First-principles data

formula & symmetry & system & expt. & functional & result \\
\hline
dolomite CaMgC$_{2}$O$_{6}$ & - & biaxial ε$_{∥}$ = -1.2%, (0001) plane & unstrained CaMgC2O6 (dolomite, R-3): a = 4.83, c = 16 Å (approximate value), density 2.85 g/cm³ (specific gravity) & DFT-PBEsol & unit-cell edge length a 4.761 angstrom; c lattice constant 16.07 angstrom; density 2.913 g/cm³; avg. NN distance r$_{NN}$ 1.475 angstrom; shortest center-to-vertex distance in the Ca coordination polyhedron 2.354 angstrom; maximum distance from Ca to its first-shell neighbors 2.354 angstrom \\
rhombohedral ScAlGa$_{2}$N$_{4}$ & R3m, no. 160 & biaxial ε$_{∥}$ = +0.8%, (0001) plane & - & DFT-PBE & unit-cell edge length a 3.068 angstrom; c lattice constant 29.51 angstrom; density 5.539 g/cm³; avg. NN distance r$_{NN}$ 2.136 angstrom; shortest center-to-vertex distance in the Al coordination polyhedron 2.101 angstrom; maximum distance from Al to its first-shell neighbors 2.107 angstrom \\